Computed values

| Crystal | Space group | Case | Method | Remark | Result |
|---|---|---|---|---|---|
| beta-Si3N4 | P63/m | vacancy of Si, net spin 2 μB at charge 0 and 1 μB at charge -1 | r2SCAN | from an extrapolated curve; such barriers missed their lab check, and real ones can be far lower | classical barrier for hole capture at charge state -1 (configuration-coordinate diagram) 0.00 eV; Marcus barrier for hole capture in charge state -1 0.00 eV |
| α-cristobalite SiO2(101) with 4.9 single silanols per nm² | - | O atom (bonded to O and Si of the surface) of reacted atomic O (turned into HO2 (with OH from the slab, on Si)), coverage 0.61 per nm² | HSE06 ΔSCF on r²SCAN+rVV10 geometries | not checked against measurements; other products may be lower; less sure, as electrons probably drifted into a level that the hole pulls down | O 1s core-level shift with respect to O bound to 2 H atoms in gaseous H2O -0.59 eV |